DFT results

compound; symmetry; system; method; remark; result
InGaZnO4 in a low-density amorphous state at 5.53 g/cm³; -; "O atom (bonded to 2 Ga and 1 Zn; 3.17 Å from the defect) (the lower in coupling of 2 such) at an O vacancy (charge +2; the missing O was bonded to 1 In and 2 Ga; nearest metals In at 2.3 Å, Ga at 2.5 Å, Zn at 2.9 Å, Ga at 3.1 Å and Ga at 3.5 Å)"; r2SCAN; "such values missed their lab check; a learned potential made the glass"; "¹⁷O QCC (C_Q) 5.19 MHz; EFG asymmetry parameter η 0.80"
CH3N(CH2)CCH2 adsorbed on the Si-terminated NiSi2(111) surface; -; -; rev-vdW-DF2; -; "d(C_ads–Si_surf), shortest 1.89 Å; d(C_ads–Ni_surf), shortest 2.08 Å; intramolecular C–C bond length of the adsorbed species 1.53 Å; longest intra-adsorbate C-N bond length 1.46 Å"
t-HfO2:Sr (P42/nmc) with 3.12% Sr on the cation sublattice and 1.56% charge-compensating V_O on the O sublattice; -; coherent with the (111) plane of the polar phase at +1% biaxial strain, in its own most stable orientation, one SQS supercell (Hf31SrO63); HSE06 on r2SCAN+rVV10 geometries; "not checked against measurements; the tetragonal cell is distorted, and is tetragonal only on average"; "offset of the highest occupied level from that of the polar Pca2_1 film, aligned at the anions 0.02 eV; conduction-band offset relative to the polar Pca21 film (anion-aligned) 0.68 eV"
porous organosilica glass (SiCOH) with Me/Si = 2/3 (simulation cell: Si27C18O45H54); -; reaction Si-O + HF → Si-F + H-O of one molecule with one Si-O bond, site selected for a low-energy activated complex, Si–O distance 1.64 Å, first shell of 3 O and 1 C for the attacked Si and 2 Si for the leaving O, Si–O–Si = 128°; transition-state theory on r2SCAN+rVV10; "not checked against measurements; the glass is a bond-switching model; no tunnelling or back reaction"; log₁₀ A (pre-exponential factor A in s⁻¹, with zero-point correction, 900 °C) 12.5
CH3CCH(ads) → CH3CC(ads) + H(ads) on the Ru(10-11) surface; -; -; r2SCAN+rVV10//rev-vdW-DF2; not checked against measurements; energy change of the surface reaction, each species adsorbed on its own -0.44 eV
non-crystalline HfO2 with 6.7 surface OH groups per square nanometer; -; "reaction O-H* + Hf(NMe2)4 → O-Hf(NMe2)3* + HNMe2 (Hf(NMe2)4 = tetrakis(dimethylamido)hafnium) at a full inhibitor layer of CF3COOH (bound by CF3COOH + OH* → C2O2F3* + H2O; 4.2 per nm²), less one molecule per cell,, 1.19 nm² surface unit cell, gas-phase pressure of 10 Pa"; transition-state theory on HSE06-D3(BJ)//r2SCAN+rVV10; "not checked against measurements; from a constrained structure, not a true saddle; one patch of a glass that a learned potential made; with estimated vibrations"; "log10 of the net rate per site in s⁻¹ at 150 °C, ignoring competing reactions -4.8; log10 of the net rate per site in s⁻¹ at 250 °C, ignoring competing reactions -5.0; log10 of the net rate per site in s⁻¹ at 350 °C, ignoring competing reactions -5.0"
silicon; Fd-3m; ordered alloy with B substituting for 1 of 16 Si atoms, electrically neutral F-43m cell of Si15B, shear loading along [11-2] on (111), fully relaxed apart from the imposed shear; r2SCAN; -; Cauchy shear stress at 42% shear strain 6.93 GPa
monoclinic (P21/c) HfO2 with Ce on 6.25% of the cation sites; -; stress-free, one quasi-random Hf30Ce2O64 cell; HSE06 on r2SCAN+rVV10 geometries; not checked against measurements; calculated Eg (counting any defect levels) 4.08 eV
amorphous mixed oxide of indium, gallium and zinc in the atomic proportions 3:2:1; -; "O atom (bonded to 4 In; 3.86 Å from the defect) at an O vacancy holding one H (charge +1; as H on metal; the missing O was bonded to 2 In and 2 Ga; nearest metals In at 2.0 Å, Ga at 2.3 Å, In at 2.3 Å, Ga at 2.4 Å and In at 2.9 Å)"; LAK on r2SCAN geometries; "such values missed their lab check; a learned potential made the glass"; ¹⁷O QCC (C_Q) 2.22 MHz
Zn adatom on a free-standing h-BN monolayer with a 21.8° 5-7 grain boundary with B-B bonds; -; -; RPBE on r2SCAN+rVV10 geometries; not checked against measurements; "crossing barrier from the upper face to the lower face, with the landed adatom as initial state 5.02 eV; through-sheet diffusion barrier from below, starting at the landing site 5.00 eV"
gas-phase reaction AlMe2Cl + HF → AlMe2F + HCl; -; -; transition-state theory on r2SCAN-D4//PBE0-D3(BJ); "not checked against measurements; the saddle lies below the separated products; the reactants first form a complex; the barrier from the reactants' complex may be much higher; at the collision or kT/h limit"; "log10 k_eff (s⁻¹) per molecule at 100 Pa co-reactant pressure and 200 °C 7.0; log10 k_eff (s⁻¹) per molecule at 100 Pa co-reactant pressure and 300 °C 6.9"
HF2⁻-mediated cleavage of the Si-O bond of Si(OH)3-OH in water; -; 1 further explicit water, etchant at 1 mol/L, associative path; r2SCAN-D4/SMD//B3LYP-D4; "this method missed its lab check; the change with temperature is unreliable; with so few waters the separated reactants lie too high, so the etchant seems too reactive"; log10 of the Eyring rate constant per bond (s⁻¹) at 80 °C and 1 M etchant 6.2
gas-phase dissociative ionization e⁻ + AlBr3(thf) → AlBr3 + THF⁺ + 2 e⁻; -; thf: tetrahydrofuran; r2SCAN-D4//ωB97X-D3(BJ); not checked against measurements; thermochemical threshold at 0 K 10.45 eV
gas-phase reaction PdMe2(cod) → PdMe(cod) + Me; -; cod: 1,5-cyclooctadiene; a collision-limit estimate on ωB97M(2)//PBE0-D3(BJ); not checked against measurements; "maximum possible log10 k∞ at 200 °C, k∞ in s⁻¹ -8.4; maximum possible log10 k∞ at 300 °C, k∞ in s⁻¹ -3.6; maximum possible log10 k∞ at 400 °C, k∞ in s⁻¹ -0.2"
a free-standing (110) film of 8 cation layers cut from monoclinic (P21/c) Hf0.5Zr0.5O2; -; Hf and Zr in alternate planes, with 3 × (O replaced by NH) on each face per 38 Å² cell; r2SCAN+rVV10; "the same calculation in HSE06 missed its lab check; sensitive to the arrangement of H; the k-mesh can miss a band edge"; ionisation potential from the bulk valence band maximum averaged over the two faces 5.41 eV
intermediate in the aqueous oxidation of the Si-Ge bond of Si(OSiH3)2(GeH3)-GeH3 (a cluster model of SiGe under its native oxide) by H2O2; -; "3 further explicit waters, etchant at 1 mol/L, multistep oxidation; at this point: adduct"; B3LYP-D4/C-PCM; -; r(Si–Ge_leaving) 2.412 Å
wurtzite AlN alloyed with Mg and Ta at 16.7% and 8.33% of the cation sites, respectively; -; film orientation (0001), +1% biaxial strain, Al36Mg8Ta4N48 simulation cell, one quasi-random structure; PBEsol; not checked against measurements; longitudinal acoustic velocity along c (open circuit) 8.37 km/s
vapor-phase conversion of Co(CH2CHCH2)(CO)2 into CoH(CH2CHCH2)Cl(CO)2 via HCl oxidative addition; -; -; transition-state theory with Eckart tunneling on CCSD(T)//ωB97X-D3(BJ); "the same calculation in ωB97M-V missed its lab check on rates; a large T1 diagnostic; may be far slower at low pressure; its basis overbinds saddles with such heavy atoms, so the barrier is probably too low"; "base-10 logarithm of the limiting high-pressure rate constant k∞ in cm³ molecule⁻¹ s⁻¹ at 100 °C -16.4; base-10 logarithm of the limiting high-pressure rate constant k∞ in cm³ molecule⁻¹ s⁻¹ at 200 °C -15.7; base-10 logarithm of the limiting high-pressure rate constant k∞ in cm³ molecule⁻¹ s⁻¹ at 300 °C -15.2; base-10 logarithm of the limiting high-pressure rate constant k∞ in cm³ molecule⁻¹ s⁻¹ at 400 °C -14.9"
amorphous mixed oxide of indium, gallium and zinc in the atomic proportions 2:1:2; -; "O atom (bonded to 1 In and 2 Ga; 3.77 Å from the defect) at interstitial H (charge -1; as H on metal; nearest metals Zn at 1.7 Å, Zn at 1.7 Å, In at 2.7 Å, In at 3.2 Å and Zn at 3.4 Å)"; r2SCAN; "such values missed their lab check; a learned potential made the glass; usually not the lowest form at this charge"; "¹⁷O QCC (C_Q) 3.61 MHz; EFG asymmetry parameter η 0.40"
Si0.5Ge0.5(100)-(2×1), with one Cl on each dimer atom; -; etch step (*Ge)(*GeCl)(*Si)SiCl + Cl2(g) → (*Ge)(*GeCl)SiCl2 + *SiCl (Cl2 breaking the Si-Si back bond), 1.22 nm² supercell; r2SCAN+rVV10; one random arrangement of the alloy; "length of the new Si-Cl bond in the product (shorter of two) 2.06 Å; length of the new Si-Cl bond in the product (longer of two) 2.11 Å"
AlCl2F adsorbed on Al-terminated Al3Ta(110); -; -; rev-vdW-DF2; this method missed its lab check on binding energies; "adsorption free energy in the harmonic approximation at 200 °C and 10 Pa -1.07 eV; adsorption free energy in the harmonic approximation at 300 °C and 10 Pa -0.81 eV; adsorption free energy in the harmonic approximation at 400 °C and 10 Pa -0.55 eV"
β-Si3N4(0001) with 6.0 NH2 and 6.0 NH per nm²; -; "N atom (in C6H19HfN4; bonded to H, N and Hf; accepting an H bond from N) of the adsorbed product of the step N-Hf(NEtMe)3* + N2H4 → N-Hf(NEtMe)2(NHNH2)* + HNEtMe (earlier: Hf(NEtMe)4 binds at N-H and loses NEtMe as HNEtMe), coverage 0.67 per nm²"; r2SCAN on r2SCAN+rVV10 geometries; the product may have lower forms; "N Bader charge (ground state) -0.97 e; Bader charge on N in the core-hole state, including the charge of the hole -0.90 e; extra electrons in the adsorbate's Bader volumes with the core hole relative to the ground state (overestimate of charge transfer) 0.18"
gas-phase reaction Mo(MeCp)(CO)(NO) + Si(NH2)4 → MoH(NHSi(NH2)3)(MeCp)(CO)(NO); -; "second reactant: a molecular model of an amino group; surface modeled: silicon nitride"; ωB97X-D3(BJ); -; charge on the molybdenum centre in the product by Hirshfeld partitioning 0.49 e
Ta–O bond cleavage in TaO(OH)2-OTaO(OH)2 (Ta2O5 cluster model) by acetic acid in aqueous solution; -; pathway with the entering group first bound to the metal, at 1 M etchant with 3 more explicit waters; PBE0-D3(BJ)/SMD//B3LYP-D4; "this method missed its lab check; the metal has fewer neighbors than in many solids, so may react far more easily than its film; the metal may hold too few waters; ωB97M-V's barriers on metals are below measured ones; forms with a further bridge, which can be much lower, were left out"; "ΔG‡ at 25 °C (maximum rise in G from the reactants or any prior minimum) 71.5 kJ mol⁻¹; log10 of the Eyring rate constant per bond (s⁻¹) at 25 °C and 1 M etchant 0.3"